First-principles data

| Crystal | Space group | Method | Average volume per atom [Å³/atom] |
|---|---|---|---|
| hexagonal Sc<sub>2</sub>AlSb<sub>3</sub> | P-6m2 | PBE | 25 |
| Pt4GeSi | P-6m2 | PBE | 16 |